DFT results

At the r²SCAN level, the silicon(111)–trinickel silicide interface, with interfacial Ti shows an energy per unit interface area of 0.13 J m-2.

According to r²SCAN with HSE06 band edges, the aluminum phosphide (001)–scandium interface (remark: this method failed a lab check: a barrier's change between two contacts on one III–V crystal; this method failed a lab check: a barrier's change between two nitrides or other such compounds on Si or Ge) has a ΦBn of 0.30 eV and a ΦBp of 1.95 eV.